DFT results

| Compound | System | Functional | Remark | Host-band free-carrier count per dopant |
|---|---|---|---|---|
| β-phase Ga2O3 (C2/m) at a doping level of 1.6×10²¹ cm⁻³ (Te substituting for 4.17% of the Ga atoms) | periodic neutral impurity centers of C_1h symmetry, 6 O in the first coordination shell, pristine r2SCAN lattice vectors, non-SOC calculation | HSE06 on r²SCAN geometries | not checked against measurements; another form is close in energy, and other methods may prefer it; one dopant per cell can't show mixed charge states | 0.00 |
| γ-InSe (R3m) with Ge on 3.12% of the In sites (5.3×10²⁰ cm⁻³) | bulk layered crystal, periodic array of neutral dopants, site beside 3 Se and 1 In (in its layer's upper half, along z), at the undoped r2SCAN+rVV10 lattice, site symmetry 3m, no spin-orbit coupling | TASK on r²SCAN+rVV10 geometries | not checked against measurements; another form is close in energy, and other methods may prefer it; one dopant per cell can't show mixed charge states | 0.00 |
| 2H-MoTe2 (P63/mmc) doped on the Te site to S/(S + Te) = 6.25% (1.6×10²¹ cm⁻³) | periodically doped bulk layered solid, neutral dopants, cell held at the pristine r2SCAN+rVV10 size and shape, no spin-orbit interaction | TASK on r²SCAN+rVV10 geometries | not checked against measurements | 0.00 |
| boron-doped GaP (F-43m) with a dopant concentration of 7.7×10²⁰ atoms/cm³ (3.12% of the gallium replaced) | without spin-orbit coupling, periodic arrangement of neutral dopant atoms, undoped bulk r2SCAN cell dimensions | TASK on r²SCAN geometries | not checked against measurements | 0.00 |
| titanium-doped Si3Ge (P-4m2) containing 7.5×10²⁰ cm⁻³ of substitutional Ti_Si (2.08% of that sublattice) | ordered alloy, periodic array of neutral dopants, site beside 2 Si and 2 Ge, at the undoped r2SCAN lattice, no spin-orbit coupling | DFT (r2SCAN) | not checked against measurements | 0.00 |